Simulation summary

formula; space group; theory; result
In5Ru2La4; P2/m, monoclinic; r2SCAN; "orbital-resolved DOS at EF for La 5d (eV⁻¹ per La atom) 0.50; orbital-resolved DOS at EF for La 4f (eV⁻¹ per La atom) 0.090; orbital-resolved DOS at EF for Ru 4d (eV⁻¹ per Ru atom) 0.69; orbital-resolved DOS at EF for In 5s (eV⁻¹ per In atom) 0.041; orbital-resolved DOS at EF for In 5p (eV⁻¹ per In atom) 0.58"
CuSbS3; R-3, rhombohedral; HSE06; "theoretical min. direct gap 0.93 eV; theoretical band gap with SOC 0.86 eV; theoretical smallest same-k valence-to-conduction gap with SOC 0.91 eV"
PbNiIO6; P312; r2SCAN; heat of formation -0.79 eV/atom
AgPt4La2Ge3; P-4m2, tetragonal; r2SCAN; "spectral reflectance R(λ) at 450 nm 45 %; spectral reflectance R(λ) at 550 nm 44 %; spectral reflectance R(λ) at 633 nm 49 %; spectral reflectance R(λ) at 650 nm 50 %"
Sn4Co; Fdd2, orthorhombic; r2SCAN; g(EF) 0.49 per eV per atom
CaBaSi; P-62m, hexagonal; r2SCAN; "solar absorptance αs (opaque) 56 %; VLT (10 nm film) 29 %; width of the hyperbolic region 0.00 eV; average imaginary part of the interband relative permittivity (800–2500 nm) 7.4"
PuCsS2; R-3m, rhombohedral; HSE06; theoretical E_gap 1.54 eV
Rh3Mn3MgP4; P-6m2, hexagonal; r2SCAN; "d(log moment)/d(log volume) 1.14; hydrostatic bulk modulus 141 GPa"
clinopyroxene calcium magnesium disilicate; -; r2SCAN; "effective mass of holes at 35° to the c-axis 1.6 m_e; hole effective mass at 35° from the normal to the bc plane 7.9 m_e; effective hole mass parallel to b 13 m_e"
manganese(IV) selenite; P21/c, monoclinic; r2SCAN+U; "EFG tensor eigenvalue Vzz for Mn 0.63 ×10²¹ V/m²; EFG asymmetry parameter η at the Mn site 0.87; magnitude of CQ(Mn) 5.00 MHz; highest zero-field quadrupole resonance frequency of the Mn nuclei 1.35 MHz; EFG tensor eigenvalue Vzz for Se -34.2 ×10²¹ V/m²; EFG asymmetry parameter η at the Se site 0.09"
HfZrP2; P-3m1; r2SCAN; V/N 18.3 A^3/atom
W17O47; P2/m, monoclinic; r2SCAN+U; heat of formation -2.18 eV/atom
BaCa2S3; P-3m1; r2SCAN; non-SOC r2SCAN band gap 2.43 eV
M-gadolinium orthotantalate; -; HSE06; theoretical E_gap 5.73 eV
KCuAsCl6; C2; HSE06; theoretical E_gap 2.28 eV
RhYBN; P4/nmm, tetragonal; r2SCAN; "color coordinate L* 71; CIE a* -3; CIE 1976 b* coordinate 11; chroma (C*ab) 11"
LaNiIrGa2; P4/nmm; r2SCAN; theoretical band gap with SOC 0.00 eV
Mn8Ga4CN3; P-3m1; r2SCAN; "electron occupation of the 3d subshell per manganese atom 5.5; band center ε_3d − EF of occupied Mn states -3.15 eV; electron occupation of the 4s subshell per gallium atom 1.2; band center ε_4s − EF of occupied Ga states -6.89 eV; electron occupation of the 4p subshell per gallium atom 2.4; band center ε_4p − EF of occupied Ga states -3.96 eV"
In4SeS3; Pmn21; r2SCAN+rVV10 shifted to the HSE06 gap; "theoretical offset of the absorption onset above the band gap 0.47 eV; E_onset (direct absorption, α = 10/μm) 2.23 eV; linear absorption coefficient (direct transitions, 589 nm) 3.3 per μm; theoretical maximum power conversion efficiency of a 0.5 μm thick solar cell from direct absorption 18.0 %"
TcMg2Na3O6; C2/m, monoclinic; r2SCAN; "shortest Tc–O distance 1.96 Å; shortest Mg–O distance 2.09 Å; shortest Na–O distance 2.33 Å"
C9H18N4O6; P1, triclinic; r2SCAN+rVV10 shifted to the HSE06 gap; "E_onset (direct absorption, α = 1/μm) 6.32 eV; theoretical offset of the absorption onset above the band gap 0.06 eV; E_onset (direct absorption, α = 10/μm) 6.82 eV; linear absorption coefficient (direct transitions, 589 nm) 0.00 per μm; theoretical maximum power conversion efficiency of a 0.5 μm thick solar cell from direct absorption 0.0 %"
Ni7MnSb2As2; I4/mmm, tetragonal; r2SCAN; DOS(EF) (with SOC) 0.48 per eV per atom
C2H8N10; P21/c, monoclinic; HSE06; "theoretical min. direct gap 5.75 eV; theoretical band gap with SOC 5.52 eV"
C4H4N6O4; P21/c; r2SCAN+rVV10; "n-type DOS effective mass 4.3 m_e; Nc at 300 K 2.3e+20 cm⁻³; energy separation to the next conduction band 0.00 eV; mh* 3.2 m_e; DOS effective mass m*_DOS (holes) 4.1 m_e; Nv at 300 K 2.1e+20 cm⁻³"